Computed values

We ran rev-vdW-DF2 on HF on the (0001) surface of cobalt and found that its F-H bond length within the adsorbate is 0.95 Å.
When the bond-breaking step MoCl5* → MoCl4* + chlorine adatom on molybdenum (110) with a preadsorbed CH3 density of 7.1 nm⁻² (A = 1.12 nm²) is calculated with RPBE//rev-vdW-DF2 (remark: the layer rearranges into a higher form than its reference, and a lower one may exist; the clean surface's value is doubtful), the energy of the transition state less that on the clean surface, both relative to the gas is 5.69 eV.
When polar orthorhombic HfO2 (space group 29) with a cation-site Si fraction of 6.25% ((111) film, 0% biaxial strain, Hf30Si2O64 SQS cell, single domain, axis 1 = long axis, axis 3 ∥ P (fluorite reference)) is calculated with r2SCAN (remark: not checked against measurements), the piezoelectric constant e33 is -2.17 C/m², the piezoelectric constant e31 is -3.07 C/m², the piezoelectric constant e32 is -1.62 C/m², the piezoelectric constant e15 is -0.74 C/m² and the piezoelectric constant e24 is 0.59 C/m².
We ran r2SCAN on near-interface oxygen vacancy in a-Al2O3/a-InGaZnO4 (d = 6.4 Å from interface 1 into a-InGaZnO4, first shell 2 In / 2 Zn) (remark: one site in one model; one charge is only metastable; the glass itself may hold the carrier; the defect moves or rebonds away from this site; not converged with the cell's size; a lower structure may be missing; the same calculation in HSE06 missed its lab check) and found that its transition level above valence band of amorphous InGaZnO4 (+2/0) is 2.11 eV.
When the reaction Si-H + HF → Si-F + H2 of one molecule with one Si-H bond in hydrogenated amorphous silicon carbide (a-SiC:H, 42 at.% H, Si40C44H60 cell) (one 1.49 Å bond chosen for a low-energy saddle point, first shell of the attacked Si: H at 1.49 Å and C at 1.86, 1.90 and 1.92 Å, first shell of the leaving H: 1 Si) is calculated with transition-state theory on r2SCAN+rVV10 (remark: not checked against measurements; the glass is a bond-switching model; no tunnelling or back reaction), the log10 of the prefactor in s⁻¹ (including the zero-point term, 25 °C) is 13.3, the log10 of the rate constant in s⁻¹ (once the molecule is beside the bond, 400 °C) is 3.8, the log10 of the rate per bond in s⁻¹ (in equilibrium with the gas at 1 bar, 400 °C) is 0.4, the log10 of the prefactor in s⁻¹ (including the zero-point term, 400 °C) is 12.6, the log10 of the rate constant in s⁻¹ (once the molecule is beside the bond, 900 °C) is 7.3 and the log10 of the rate per bond in s⁻¹ (in equilibrium with the gas at 1 bar, 900 °C) is 2.8.
When the aqueous cleavage of the Si-N bond of Si(NHSiH3)3-NH2 (a cluster model of silicon nitride) by HO2⁻ (keeping its O-O bond) (3 additional explicit water molecules, 1 M etchant, associative pathway, not the lowest path found) is calculated with r2SCAN-D4/SMD//B3LYP-D4 (remark: this method missed its lab check; ωB97M-V's Si-N barriers are far below those from measured etch rates), the Gibbs energy barrier at 25 °C (largest rise from the reactants or any minimum reached first) is 36.7 kJ/mol.
When the gas-phase DI channel e⁻ + Si(SiH3)Cl → 2e⁻ + Si(SiH3)⁺ + Cl is calculated with r2SCAN-D4//ωB97X-D3(BJ) (remark: not checked against measurements), the thermochemical threshold energy at 0 K is 12.16 eV.
We ran ωB97M-V//ωB97X-D3(BJ) on POBr⁻(g) → PBr(g) + O⁻(g) (remark: not checked against measurements) and found that its dissociation energy at 0 K is 6.54 eV.
When a Ga atom (with a share of the trapped electrons; neighbours O at 1.91, 2.02 and 2.04 Å; nearest metal Zn at 2.63 Å; 1.41 Å from the defect) at an O vacancy holding one H (charge -1; as H on metal; the missing O was bonded to 2 Ga and 1 Zn; nearest metals Ga at 1.4 Å, Zn at 1.5 Å, Ga at 2.1 Å, Zn at 3.1 Å and Ga at 3.3 Å) in amorphous gallium-zinc oxide (2:1 Ga:Zn) is calculated with LAK ΔSCF on r2SCAN geometries (remark: not checked against measurements; a learned potential made the glass; metals trap two of the electrons, and in HSE06 such forms are almost never as stable as charge +1; without the cell's charged background, about 0.2 eV higher per unit of positive charge), the core-level Ga 2p binding-energy shift (relative to its element's mean in the defect-free film) is -0.82 eV.
When the reaction C5H7O2* + NH3 → Hacac + NH2* at a full inhibitor layer of acetylacetone (enol) (bound by Hacac → C5H7O2* + ½ H2; 2.5 per nm²) on clean (0001) facet of Ru (10 Pa gas pressure, 1.57 nm² cell) is calculated with transition-state theory on optB88-vdW//r2SCAN+rVV10 (remark: r2SCAN+rVV10 missed its lab check on layers' densities and losses; a higher saddle may lie on the way; the loss may only thin the layer), the log10 of the net rate per site in s⁻¹, ignoring competing reactions (150 °C) is -6.0, the log10 of the net rate per site in s⁻¹, ignoring competing reactions (250 °C) is -4.7, the log10 of the net rate per site in s⁻¹, ignoring competing reactions (350 °C) is -3.7 and the log10 of the net rate per site in s⁻¹, ignoring competing reactions (450 °C) is -3.0.
We ran B3LYP-D4/C-PCM on transition state 1 of the aqueous reaction in which water, aided by H3PO4, splits the Si–N bond of the Si nitride model cluster Si(NH2)F2-NH2 (3 further explicit waters, etchant at 1 mol/L, associative path; at this point: Si-O forms and H transfer) and found that its Si-N distance (bond to the leaving group) is 1.756 Å and its magnitude of the imaginary frequency is 840 cm-1.
We ran transition-state theory on ωB97M-V//r2SCAN+rVV10 on the reaction iPrOH → OiPr* + H* (by O-H scission; iPrOH = isopropanol) on a-Al2O3 (7.2 OH/nm²) (10 Pa gas pressure, 1.11 nm² cell) (remark: r2SCAN+rVV10 missed its lab check on sticking probabilities; one patch of a glass that a learned potential made; the product can fall back, so it assumes a further step that takes 1 s; the product is barely a minimum; the slab has a lower form; with estimated vibrations) and found that its log10 of the net rate per site in s⁻¹, ignoring competing reactions (150 °C) is -7.6, its log10 of the net rate per site in s⁻¹, ignoring competing reactions (250 °C) is -8.1, its log10 of the net rate per site in s⁻¹, ignoring competing reactions (350 °C) is -9.0 and its log10 of the net rate per site in s⁻¹, ignoring competing reactions (450 °C) is -9.7.
When the aqueous cleavage of the Si-O bond of Si(OH)3-OH by HF with H3PO4 (extra explicit H2O: 3, etchant: 1 mol/L, preassociated, mechanism: associative) is calculated with ωB97M-V/SMD//B3LYP-D4 (remark: this method missed its lab check; in ωB97M-V/SMD it lies below a neighboring minimum, so is no barrier from that side), the Gibbs energy of the second transition state relative to the separated reactants (H transfer, 25 °C) is 28.4 kJ/mol.
When Al(N(CH3)2)Cp adsorbed on Al/Ni-terminated NiAl(110) is calculated with r2SCAN+rVV10//rev-vdW-DF2 (remark: the same calculation in rev-vdW-DF2 missed its lab check), the formation energy (against Al(s), CH4(g), NH3(g) and H2(g)) is 6.25 eV.
When the band of the antisymmetric N-C stretch of CH3 bonded to N (mixed with the skeletal bend at Hf bonded to three N and Si; rock of CH3 bonded to N; 3 modes per cell) at the reacting site after the step Si-H* + Hf(NMe2)4 → Si-Hf(NMe2)3* + HNMe2 on hydrogen-terminated Si0.5Ge0.5(100) (2×1 reconstruction, one hydrogen atom at each end of every dimer) (simulation cell of 1.2 nm²) is calculated with r2SCAN+rVV10 (remark: not checked against measurements; this method's intensities are noisy on Si and Ge, and weak ones by twofold or more; one random arrangement of the alloy; the product may have lower forms), the infrared intensity (per cell, field normal to the surface) is 20 km/mol.
We ran HSE06 on interstitial H near the interface of SiO2 on the polar faces of GaN (3.9 Å into the amorphous SiO2 from interface 2, the N face, (000-1), of GaN against SiO2, bonded to 1 O at charge +1, bonded to 1 Ga at charge -1, Fermi level at the VBM of GaN, against H2 molecules) (remark: one site in one model; probably a metastable form; not checked against measurements) and found that its formation energy (charge 0) is 2.28 eV and its formation energy (charge -1) is 3.63 eV.
We ran a collision-limit estimate on ωB97M(2)//PBE0-D3(BJ) on the gas-phase reaction BiCl2(SMe) → BiCl2 + SMe (remark: not checked against measurements) and found that its log10 of an upper bound on the high-pressure rate constant in s⁻¹ (200 °C) is -5.5, its log10 of an upper bound on the high-pressure rate constant in s⁻¹ (300 °C) is -1.3 and its log10 of an upper bound on the high-pressure rate constant in s⁻¹ (400 °C) is 1.6.
When an extra Cu atom in amorphous ZrB2 (relaxed from the largest voids, mean over sites) is calculated with r2SCAN (remark: this method missed its lab check; a learned potential made the glass; single hops understate the barrier to diffusion), the barrier of the easiest single hop is 1.86 eV and the solution energy at the easiest hop's saddle (against bulk Cu) is 1.98 eV.
When (111) cleavage through a layer of substitutional Li on Rh sites in Rh (metallic rhodium) (Fm-3m, #225) (4.0 Li atoms/nm² (1 per 4 primitive surface cells), charge-neutral supercell, cleaved between atomic layers 2.19 Å apart) is calculated with r2SCAN+rVV10 on r2SCAN geometries (remark: not checked against measurements), the relaxed work of separation (both faces together) is 5.01 J/m².
When a surface Ru atom (bonded to 6 Al and 4 Ru, and to F of the adsorbate; level with the adsorbate-free surface's top heavy atom; one of 2 alike) beside reacted MoF6 (split into F5Mo (on Al and Ru) and F (on Al and Ru)) on bare RuAl(110) (coverage 1.00 per nm²) is calculated with PBEsol ΔSCF on r2SCAN+rVV10 geometries (remark: its lab check passed, but had no case like this; other products may be lower), the core-level Ru 3d5/2 binding-energy shift (relative to the substrate's own line) is -0.12 eV.
When a Mo atom (in ClMoO2; bonded to 2 O and Cl, and to 2 O of the surface) of the adsorbed product of the step MoO2Cl2 → MoO2Cl* + Cl* on pristine hexagonal La2O3(0001) (surface coverage 0.83 nm⁻²) is calculated with r2SCAN+rVV10 (remark: the product may have lower forms), the bond length Mo-O is 1.76 Å, the bond length Mo-Cl is 2.29 Å, the shortest bond length Mo-O (to the surface) is 1.76 Å, the longest bond length Mo-O (to the surface) is 2.22 Å and the height above the adsorbate-free surface's top heavy atom is 2.1 Å.
We ran LAK on r2SCAN geometries on a Zn atom (bonded to 4 O; 2.86 Å from the defect) at interstitial H (charge -1; as a hydroxyl; nearest metals In at 2.5 Å, In at 2.5 Å, In at 2.6 Å, Zn at 2.9 Å and Ga at 3.1 Å) in amorphous InGaZnO4 (remark: such values missed their lab check; a learned potential made the glass; metals trap two of the electrons, and in HSE06 such forms are almost never as stable as charge +1; includes a lasting rearrangement of the glass) and found that its quadrupole coupling C_Q of ⁶⁷Zn is 26.0 MHz.
When the reaction O-H* + Ru(tmm)(CO)3 → O-Ru(CO)3(tmm·H)* (Ru(tmm)(CO)3 = tricarbonyl(trimethylenemethane)ruthenium) on O-terminated TiN(111) with 1 ML O on the sites of the next N layer and H on 1/3 of the O atoms (supercell area of 0.93 nm²) is calculated with RPBE//r2SCAN+rVV10 (remark: r2SCAN+rVV10 missed its lab check on barriers; a structure isn't fully relaxed; the saddle may be that of another motion), the activation barrier (from the adsorbed state) is 2.05 eV and the transition-state energy (relative to the separated reactants) is 2.29 eV.
We ran r2SCAN + T-matrix and Boltzmann transport on Ga on Al's site in wurtzite AlN (P63mc) (neutral, 1e20 defects/cm³, averaged over directions) (remark: this method missed its lab check) and found that its lattice thermal conductivity at 300 K (free paths limited by boundaries to 20 nm) is 30.7 W/(m K), its lattice thermal conductivity at 300 K (free paths limited by boundaries to 100 nm) is 66.3 W/(m K) and its lattice thermal conductivity at 300 K (free paths limited by boundaries to 1000 nm) is 115 W/(m K).
When the rupture of the Si–O bond of Si(NHSiH3)2(OH)-OSiH3 (a model cluster for silicon oxynitride) by a water molecule with the aid of H3PO4 in aqueous solution (3 additional explicit water molecules, 1 M etchant, associative mechanism) is calculated with ωB97M-V/C-PCM//B3LYP-D4 (remark: this method missed its lab check), the Gibbs energy of the product complex relative to the separated reactants (25 °C) is 43.1 kJ/mol.
When the first intermediate in the aqueous cleavage of the Si-Si bond of SiH(GeH3)2-SiH3 (a cluster model of SiGe) by HF2⁻ (3 further explicit waters, etchant at 1 mol/L, associative path; at this point: adduct) is calculated with B3LYP-D4/C-PCM, the Si-Si distance (bond to the leaving group) is 2.339 Å, the Si-F distance (new bond) is 1.971 Å and the angle between the new bond and the bond to the leaving group is 91 degrees.
We ran HSE06 + Boltzmann transport with a constant relaxation time on L21 AlNi2Ta (r2SCAN-relaxed structure) (remark: the same calculation in r2SCAN missed its lab check on Hall coefficients for a constant mean free path; the lattice has imaginary phonons at 295 K in one or more functionals) and found that its ordinary weak-field Hall coefficient at 295 K (negative if electron-like) is 1.78 ×10⁻¹⁰ m³/C.
When Ta (Im-3m) (in tension along [111], other stresses relaxed) is calculated with r2SCAN, the distance between the Ta-Ta neighbours that the load stretches most (at 0% tensile strain) is 2.860 Å, the distance between the Ta-Ta neighbours that the load stretches most (at 1% tensile strain) is 2.889 Å, the distance between the Ta-Ta neighbours that the load stretches most (at 2.5% tensile strain) is 2.932 Å, the distance between the Ta-Ta neighbours that the load stretches most (at 5% tensile strain) is 3.003 Å, the distance between the Ta-Ta neighbours that the load stretches most (at 7.5% tensile strain) is 3.075 Å and the distance between the Ta-Ta neighbours that the load stretches most (at 8.8% tensile strain) is 3.111 Å.
When TiP-type ZrAs (P63/mmc) (r2SCAN structure) is calculated with LAK, the product ρλ of resistivity and mean free path (constant mean free path, along a) is 23.4 ×10⁻¹⁶ Ω m², the product ρλ of resistivity and mean free path (constant mean free path, along c) is 39.7 ×10⁻¹⁶ Ω m² and the product ρλ of resistivity and mean free path (constant mean free path, from the conductivity's mean over directions) is 27.1 ×10⁻¹⁶ Ω m².
We ran PBEsol on r2SCAN+rVV10 geometries on Zr-doped CaTiO3 perovskite (5 Zr replacing Ti per 8 f.u.) (one SQS realization, zero-stress geometry, s.g. P1, a ≤ b ≤ c in pseudocubic notation) (remark: not checked against measurements) and found that its mean Born effective charge of Zr along a is 6.16 e, its mean Born effective charge of Zr along b is 5.86 e, its mean Born effective charge of Zr along c is 5.98 e, its mean Born effective charge of O along a is -2.84 e, its mean Born effective charge of O along b is -2.75 e and its mean Born effective charge of O along c is -2.78 e.
We ran HSE06 on r2SCAN geometries on an O atom (bonded to 2 In and 1 Ga at 1.82 to 2.17 Å) (the higher in coupling of 2 such) in amorphous In-Ga-Zn-O (In:Ga:Zn = 2:1:1) (pristine structure from quench run 5) (remark: such values missed their lab check; a learned potential made the glass) and found that its quadrupole coupling C_Q of ¹⁷O is 5.13 MHz.
When the gas-phase dissociative ionization e⁻ + Ir(CNMe) → Ir + CNMe⁺ + 2 e⁻ (CNMe: methyl isocyanide) is calculated with CCSD(T)//ωB97X-D3(BJ) (remark: not checked against measurements; some of this molecule's thresholds have a large triples correction), the thermochemical threshold energy at 0 K is 14.02 eV.